Compound, Space group, System, experiment, Theory, Remark, Result
MnSrAs, "P4/nmm, No. 129", -, -, r2SCAN+D3(BJ), not the ground state; doubtful: it relaxed to a cell whose proportions differ from the given one's by over 8%, formation energy -0.79 eV per atom
CuAuZr, "P-6m2, No. 187", -, -, EAM (force field), without LO-TO splitting, highest zone-center phonon 167 cm⁻¹
Fe4V3NbSb4, "P-43m, No. 215", -, -, HSEsol+SOC, -, calculated band gap 1.23 eV
GaLa2Te, "Cmcm, No. 63", -, -, GGA-PBEsol, without LO-TO splitting, highest zone-center phonon 161 cm⁻¹
ordered KCl0.5Br0.5, "R-3m, No. 166", -, -, GGA-PBEsol, -, static dielectric constant 5.3
α-NaFeO2-type HfSrN2, -, "(0001) biaxial strain, ε∥ = +2%, ε⊥ = 0", -, SCAN, -, calculated smallest direct gap 1.215 eV
ZnRh3, "Pmmm, No. 47", -, -, HISS, -, volume 13.5 Å³ per atom
orthorhombic Ba2SiO4, "Pnma, No. 62", -, formation enthalpy -2287.8 kJ/mol (298 K), GGA-PBEsol, -, formation energy -3.08 eV per atom
Cu2MgSr, "R-3m, No. 166", -, -, HSE, -, calculated band gap 0.00 eV
Ti2In2O7, "C2/m, No. 12", (001)-plane biaxial strain: -2%, -, MACE-MPA-0 (machine-learned potential), -, lowest optical phonon at the zone centre (negative if imaginary) 100.8 cm⁻¹
ordered BaScAgSe0.5S2.5, "Cm, No. 8", -, -, DD-RSH-CAM, -, calculated smallest direct gap 2.017 eV
Na2Cs2OIBr, "I4mm, No. 107", -, -, PBEsol0, -, calculated band gap 3.40 eV
TaBi2NaO6, "R3, No. 146", (10-10)-plane biaxial strain: -1.5%, -, r²SCAN, -, calculated band gap 3.47 eV
Zn3SiGe2P6, "C2, No. 5", -, -, PET-MAD-S 1.6+D3(BJ) (machine-learned potential), -, volume 19.3 Å³ per atom
Fe2CdSiP, "I4mm, No. 107", -, -, GGA-PBEsol, -, calculated band gap 0.00 eV
CaO2, Pna21, -2% biaxial strain in the (001) plane, "unstrained CaO2 (tetragonal, I4/mmm): refractive index 1.895 (at 589 nm)", GGA-PBEsol, -, lowest optical phonon at the zone centre (negative if imaginary) 131.9 cm⁻¹; mean electronic relative permittivity 3.548; long-wavelength refractive index (mean over directions) 1.884
B31 NiSi, -, "ε_[001] = -2%, uniaxial", -, r²SCAN, -, electron-phonon coupling constant λ 0.211; electrons' mean free path at 300 K 15.85 nm
InGeBi, Cm, -, -, DFT-LDA, -, volume 24.5 Å³ per atom
Au3Co2NiO6, C2/m, -, -, HSE, not the ground state, density of states within about 0.4 eV of the Fermi level 0.096 states/eV per atom; spin polarisation near the Fermi level 8.97 %; largest spin moment on one atom 1.691 μB
zinc-blende ZnS, -, "ε_[001] = +2%, uniaxial", "unstrained ZnS (β, cubic, F-43m): density 4.102 g/cm³", r²SCAN, -, density 4.114 g/cm³; mean distance to the nearest neighbour 2.338 Å; shortest distance from S to its first shell of neighbours 2.338 Å; longest distance from S to its first shell of neighbours 2.338 Å; mean transverse strain -0.733 %
ordered LiIn0.5Ga0.5O2, "I-4, No. 82", at 12 gigapascals, -, B3PW91, -, calculated smallest direct gap 4.391 eV
Ru3LuB, "Pm-3m, No. 221", -, -, mBEEF, -, formation energy -0.33 eV per atom
RhCu2Ga, P4/mmm, -, -, GGA-PBEsol, -, bulk modulus 188 GPa
Ge4C, "R3m, No. 160", "(0001) biaxial strain, ε∥ = +3%, ε⊥ = 0", -, GGA-PBEsol, -, lowest optical phonon at the zone centre (negative if imaginary) 49.93 cm⁻¹
AlSbO3, "R3m, No. 160", -, -, PBEsol on HSE06 bands+SOC, -, electron mobility at 300 K (mean over directions) 69.72 cm²/(V s); electron mobility at 300 K (in the basal plane) 70.47 cm²/(V s); electron mobility at 300 K (along c) 68.20 cm²/(V s)
Pb3ZnSeTe3, Pm, -, -, r2SCAN+SOC, -, formation energy -0.40 eV per atom
Mo3V2Zr, "P2/m, No. 10", -, -, r²SCAN, -, density of states within about 0.4 eV of the Fermi level 0.989 states/eV per atom; highest zone-centre vibration of the computed cell 272.3 cm⁻¹
WRb2O2F4, "C2/m, No. 12", constrained to the K2WO2F4 lattice, -, HSE, -, calculated band gap 4.23 eV
stannite CdCu2SiTe4, "I-42m, No. 121", -, -, LAK, -, calculated smallest direct gap 0.938 eV
RhMgSb, "F-43m, No. 216", -, -, DFT-LDA, -, lowest optical phonon at the zone centre (negative if imaginary) 175.2 cm⁻¹
Ga2ZnPt2, "P-3m1, No. 164", -, -, HSE, -, calculated band gap 0.00 eV
Ga4ReMn3Si4, "I4mm, No. 107", -, -, PET-OMat-S (machine-learned potential), -, transverse speed of sound in a polycrystal 3.696 km/s; elastic Debye temperature 519.9 K